When S substitution for Si at the (101) TB of C54 TiSi2 (areal solute density 1/0.80 nm⁻², indices referred to a cell with a < b < c) is calculated with RPBE (remark: not checked against measurements), the minimum segregation energy over all sites, relative to a substitutional site in bulk TiSi2 (negative if bound) is 0.12 eV.